DFT results

ScSr2O3Cl [P4/nmm, #129] | DFT-PBEsol | elastic constant C13 43.82 GPa | elastic constant C33 110.4 GPa | elastic constant C44 39.36 GPa | Poisson's ratio (Hill average) 0.258 | longitudinal speed of sound in a polycrystal 5.685 km/s | transverse speed of sound in a polycrystal 3.245 km/s
B2 RhAl [Pm-3m], -1% biaxial strain in the (110) plane | r2SCAN+rVV10 | density of states within about 0.2 eV of the Fermi level 0.252 states/eV per atom | mean Fermi velocity 5.941 10⁵ m/s | energy relative to the unstrained cell 3.696 meV/atom | mean in-plane stress, positive in tension -4.504 GPa
TiSc2O5 [Cmc21, #36] | MACE-MPA-0 (machine-learned potential) | energy of formation -3.41 eV per atom
cinnabar-type mercury selenide, (11-20) biaxial strain, ε = +1.5% | HSE06+D3(BJ) | computed band gap 1.29 eV [experiment: unstrained HgSe (F-43m): band gap 0.0 eV (zero-gap material)]
ZnMn3S2Te2 [Pm, #6], +2.4% [001]/[010] shear strain | revPBE0 | computed band gap 2.89 eV
Al4AuRu3 [Pmmm, #47] | WC (remark: doubtful: it includes the strain energy of another functional's geometry) | energy of formation -0.65 eV per atom
PtZn2 [I4/mmm], on the lattice of PtAu2 | DFT-HSE06 | computed band gap 0.00 eV
ordered Ga0.75Al0.25As0.75Sb0.25 [R3m, #160] | HISS+SOC | computed smallest direct gap 0.710 eV
NaAsSe3 [C2/m] | DFT-r2SCAN | hole mass (harmonic mean over directions) 0.492 m_e
NbTiMo4 [P3m1] | BEEF-vdW (remark: doubtful: the average over energy may be far from the value at the Fermi level itself, and can even change the other way) | density of states within about 0.2 eV of the Fermi level 0.778 states/eV per atom
ordered In0.5Ga0.5P0.5Sb0.5 [Pmm2, #25] | DFT-HSE06 | lowest optical phonon at the zone centre (negative if imaginary) 35.57 cm⁻¹
LaFBr2 [P63/mmc, #194] | PET-MAD-S 1.6+D3(BJ) (machine-learned potential) (remark: without LO-TO splitting) | top optical phonon 302 cm⁻¹